Substitutional Ru on the Nb site in LiNbO₂ in P6₃/mmc (1 in 8) was studied in DFT-HSE06 (remark: doubtful: it includes the strain energy of another functional's geometry), where its substitution energy equals 5.4 eV. F substituting for Si (site 2 of 3) in open-framework Si (Si24) in Cmcm (1 in 36) was studied in DFT-r2SCAN, where its substitution energy equals -1.0 eV. Substitutional Be on the Mg site in MgMoN₂ in P6₃/mmc (1 in 8) was studied in DFT-HSE06, where its substitution energy equals 1.4 eV. Within DFT-HSE06, K substituting for Rb in CsRbAuP in P21/m (1 in 8) is found to have a substitution energy of 0.0 eV. Within PET-OMat-S+D3(BJ) (machine-learned potential), Si substituting for P (site 2 of 3) in In3Ga4P3As4 in Cm (1 in 9) is found to have a substitution energy of 1.6 eV. Substitutional Sn on the Ta site (next to 12 Co and 4 Ta) in TiTa₃Co₈ in P4̄m2 (1 in 6) was studied in PET-OMat-S (machine-learned potential), where its substitution energy equals 0.7 eV. Within PET-OMat-S (machine-learned potential), substitutional vanadium on the Ta site in TaFeAs in Pnma (1 in 8) is found to have a substitution energy of 0.1 eV. Substitutional Zn on the Al site in Al₂Se₃ in I4₁md (1 in 16) was studied in DFT-PBEsol, where its substitution energy equals 1.7 eV. Substitutional Pd on the Ca site in scheelite-type CaMoO₄ in I4₁/a (1 in 4) was studied in DFT-PBEsol, where its substitution energy equals 8.5 eV. Substitutional Si on the P site (next to 4 Ga) in InGa₂P₂Sb in Imm2 (1 in 10) was studied in optPBE-vdW (remark: doubtful: it includes the strain energy of another functional's geometry), where its substitution energy equals 0.9 eV. Ni substituting for Co in Y2CoZn in Fm-3m (1 in 8) was studied in DFT-PBEsol, where its substitution energy equals -0.5 eV. Substitutional Ag on the Cd site in rhombohedral UCdO₄ (1 in 4) was studied in DFT-PBEsol, where its substitution energy equals 2.8 eV. Substitutional Pb on the Cu site in stannite Cu₂HgGeS₄ (1 in 8) was studied in DFT-r2SCAN, where its substitution energy equals 1.7 eV. Substitutional Fe on the S site in InS in Pnnm (1 in 16) was studied in DFT-PBEsol (remark: doubtful: it relaxed to a cell whose proportions differ from the given one's by over 8%), where its substitution energy equals 3.8 eV. Within r²SCAN+rVV10, Pd substituting for Pt in MgTiIrPt in I-4m2 (1 in 8) is found to have a substitution energy of 0.7 eV. Within PET-OMAD-S (machine-learned potential), substitutional Zr on the Ca site in Ca₄AlSn₃ in C2/c (1 in 16) is found to have a substitution energy of 1.0 eV. Ge substituting for Sb (site 5 of 5) in Ga7As2Sb5 in Cm (1 in 15) was studied in PET-MAD-S 1.6+D3(BJ) (machine-learned potential), where its substitution energy equals 0.4 eV. Within SCAN+rVV10, Hg substituting for Cu in Cu2CoSnSe4 in I-42m (1 in 8) (remark: doubtful: it includes the strain energy of another functional's geometry) is found to have a substitution energy of 0.7 eV. Within WC, substitutional Na on the Ca site (site 3 of 3) in Ca₅ZnO₆ in C2/m (1 in 20) (remark: doubtful: it includes the strain energy of another functional's geometry) is found to have a substitution energy of 4.8 eV. Within PET-OMAD-S (machine-learned potential), substitutional Ca on the Mg site in MgAs₂ in I4₁22 (1 in 8) is found to have a substitution energy of -0.8 eV. Substitutional As on the Ge site (site 1 of 2) in ordered La₄Ge₂.₅Sn₀.₅ in I4̄ (1 in 10) was studied in DFT-HSE06, where its substitution energy equals -1.3 eV. Mn substituting for Al in AlB2 in P6/mmm (1 in 24) was studied in DFT-HSE06 (remark: doubtful), where its substitution energy equals -0.5 eV. Within DFT-PBEsol, Li substituting for Si in Fe5Si3 in P63/mcm (1 in 12) is found to have a substitution energy of 2.5 eV. Within r²SCAN+rVV10, Sb substituting for Ti in ZrTi2N4 in Cmcm (1 in 12) is found to have a substitution energy of 5.3 eV. Within DFT (LDA), Hg substituting for Ga (6-fold site) in KGa3 in F222 (1 in 18) (remark: doubtful: it includes the strain energy of another functional's geometry) is found to have a substitution energy of 0.1 eV. Within DFT-HSE06, Mg substituting for Mo in MoAl5 in R-3c (1 in 8) is found to have a substitution energy of 2.9 eV. I substituting for Br in ThBrCl in P21/m (1 in 8) was studied in rVV10, where its substitution energy equals 0.6 eV. Substitutional Bi on the S site (site 3 of 4) in HfZr₂TaS₈ in C2/m (1 in 16) was studied in HSE06+D3(BJ), where its substitution energy equals 3.5 eV. Within r²SCAN+rVV10, substitutional Mn on the Ru site in MgLa₄Ru in F4̄3m (1 in 4) (remark: doubtful: it includes the strain energy of another functional's geometry) is found to have a substitution energy of 1.5 eV. Bi substituting for Te (site 1 of 3) in Ta2Mo2Se5Te3 in P3m1 (1 in 9) was studied in rVV10, where its substitution energy equals 1.1 eV. Within PET-OMat-S (machine-learned potential), substitutional Co on the Ir site (site 1 of 2) in Hf₂MnFeIr₂Al₂ in P4̄m2 (1 in 8) is found to have a substitution energy of 1.2 eV. Within DFT-HSE06, substitutional Ti on the Zr site in Sc₂ZrN₃ in P3̄m1 (1 in 4) is found to have a substitution energy of 0.4 eV.